Simulation summary

| compound | space group | theory | remark | formation energy per atom [eV per atom] |
|---|---|---|---|---|
| Ni4P3S5 | R3 | MACE-MPA-0 (machine-learned potential) | - | -0.34 |
| ZnAg2SiH8 | P3m1 | r²SCAN+D3(BJ) | - | 0.40 |
| BiLi3Te4 | I-42m | DFT-PBE | - | -0.48 |
| CrAuS2 | R-3m | MACE-MPA-0 (machine-learned potential) | not the ground state | -0.20 |